First-principles data

crystal; symmetry; theory; remark; mixing energy relative to SrScAgTe3 and SrScAgSe3 in the Cmcm structure [meV atom⁻¹]
AgScSrTe2Se; Cmc2_1, #36; r2SCAN+rVV10; doubtful: it includes the strain energy of another functional's geometry; 15.11
Sr2Sc2Ag2Te3Se3; Amm2; r2SCAN+rVV10; doubtful: it includes the strain energy of another functional's geometry; 17.14